First-principles data

With SevenNet-l3i5 (machine-learned potential), we obtain for K3Ta2NbO9 [Cmmm] a minimum optical phonon frequency ω_min at the Γ point (imaginary modes negative) of -160.1 1/cm.

With vdW-DF3-opt1, we obtain for Cd3Zn2Se4Te [Cm] (remark: doubtful: it includes the strain energy of another functional's geometry) a ΔEf of -0.54 eV per atom.

With GGA-PBEsol, we obtain for V4W [R-3m] a volume of 13.5 Å³ per atom.

Calculations on PbTiF6 [Fm-3m] (-1.5% uniaxial strain along [001]) with r²SCAN yield an E_strain of 2.060 meV/atom and a uniaxial stress (tension positive) of -2.262 GPa.

With rev-vdW-DF2, we obtain for ε-indium monoselenide ([0001] axis strained uniaxially by -2%) an E_strain of 1.134 meV/atom and a uniaxial stress (tension positive) of -0.573 GPa.

With DFT-LDA, we obtain for 1T-zirconium(IV) sulfide a volume of 21.0 Å³ per atom.

Calculations on ordered Mg0.25Cd0.75Se0.5Te0.5 [Cmm2] with GGA-PBEsol yield a hole effective mass mh* harmonically averaged over directions of 0.216 m₀, a Hill-averaged shear modulus GH of 13.92 GPa, a modulus of elasticity (Hill average) of 37.81 GPa, a Poisson's ratio (Voigt–Reuss–Hill average) of 0.358 and a longitudinal wave speed cL in a polycrystal of 3.471 km/s.

Calculations on HfPtS2Se2 [C2/m] with RPA@r²SCAN yield a ΔEf of -0.94 eV per atom.

Calculations on HgTl2F2 [I4/mmm] with DFT-LDA yield a volume of 21.9 Å³ per atom.

Calculations on Ti2MoAu [Fm-3m] with PBEsol+DMFT yield a largest lasting magnetic moment of any d shell in the paramagnetic regime of 0.138 μ_B, a largest instantaneous d-shell moment m_inst of 1.696 μ_B and a ratio of the quasiparticle effective mass to the band mass of 1.139.

With DFT-LDA, we obtain for Sc3RbCu2O6 [C2/m] (remark: doubtful: it includes the strain energy of another functional's geometry) a mixing energy relative to ScCuO2 and ScRbO2 in the R-3m structure of 141.2 meV/atom.

Calculations on CN [Pnnm] (biaxially strained by +1.6% in the (010) plane) with HSE (remark: doubtful: the k-points may have missed a band edge, or a crossing of bands) yield a calculated band gap Eg of 5.15 eV.